Calculated properties

| Compound | Space group | Method | Magnetic moment per atom [μB/atom] |
|---|---|---|---|
| CaB2O4 | Pbcn | PBE0 | 0.0 |
| NaIn2S3 | Immm | r2SCAN+rVV10 | 0.0 |
| Ga4Sb3P | I-42m | r²SCAN | 0.0 |
| KCuB3Se | I4/mmm | r²SCAN | 0.0 |
| C12H13BNF | P1 | r2SCAN+D4 | 0.0 |
| WO3 | P63/m | r2SCAN+U | 0.0 |
| Li2ScAlS4 | C2 | r²SCAN | 0.0 |
| Be3Te5 | P42/mmc | r2SCAN+rVV10 | 0.0 |